Ti2CrCoPt2Al2 [P-4m2]; PBEsol+DMFT; largest local d moment surviving at long times in the paramagnet 0.740 μB; maximum equal-time d-shell moment 1.871 μB
Ni3CoFe [#8]; MEAM (force field); G_Hill 83.43 GPa; polycrystalline Young's modulus (Hill) 218.6 GPa; maximum phonon frequency at Γ (simulation cell) 289.8 cm-1; enthalpy of mixing ΔH_mix from the C2/m end members Fe2Ni3 and Co2Ni3 -7.806 meV per atom; Poisson's ratio νH in the Hill approximation 0.310; longitudinal wave speed cL in a polycrystal 5.934 km s⁻¹
La4Mg3Ge [#123], (110)-oriented surface, 11.1 Å film; HSE06; workfunction 3.16 eV
Rh4ScLa2Si3 [#21]; HSE06; average DOS within approximately ±0.4 eV of the Fermi level 0.425 states/eV per atom
Mo12Rh3Pb [Fm-3]; r2SCAN; density 11.00 g/cm3; mean NN distance 2.542 Å; a 10.02 Å; mean Rh–neighbor distance (12 nearest neighbors) 2.781 Å; mean Pb–neighbor distance (12 nearest neighbors) 2.867 Å
Bi2MnMgS4Br2 [#12], P_S (4-fold site), 1 in 12; r2SCAN+rVV10 (remark: not the ground state); total spin moment per cell 14 μB; maximum spin magnetic moment on a single atom 4.441 μB
AlB2-type scandium diboride [#191], (10-11)-oriented surface, 8.5 Å film; PBEsol; surface energy γ 2.61 J m⁻²
In2CuAuTe4 [#5]; PBEsol; mean atomic volume 31.1 Å³ per atom
BiInNa2I6 [#146], neutral V_Na (site 2 of 2), 40-atom cell, from the pure elements; PET-OMat-S+D3(BJ) (machine-learned potential); formation energy 2.25 eV
NiTaGe [#62], (010)-oriented surface, 3.7 Å film; HSE06; calculated E_gap 0.00 eV
In5TlS6 [#11], Cd_In (site 4 of 5), 1 in 20; HSE06; calculated largest energy gap near the Fermi level 0.886 eV; calculated electronic gap between occupied and empty levels 0.631 eV; total spin moment per cell 1 μB; maximum spin magnetic moment on a single atom 0.135 μB
kotulskite (palladium monotelluride) [#194], Hf_Pd, 1 in 16; r2SCAN+SOC; average DOS within approximately ±0.4 eV of the Fermi level 0.537 states/eV per atom
Hf4InGeN2 [P-6m2], neutral In vacancy, 32-atom cell, from the pure elements; PBEsol; formation energy 2.52 eV
PtSeO3 [#11]; r2SCAN+rVV10; density 7.375 g/cm3; mean NN distance 1.789 Å; a 4.120 Å; lattice parameter b 6.807 Å; unit-cell edge length c 5.175 Å; lattice angle β of the conventional cell 92.45 degrees
Pb2SrSe3 [#71]; HSE06; calculated E_gap 1.76 eV
Sn3HfS8 [#6], neutral V_S (site 4 of 8), 24-atom cell; HSE06+D3(BJ); calculated largest energy gap near the Fermi level 0.258 eV; calculated electronic gap between occupied and empty levels 0.148 eV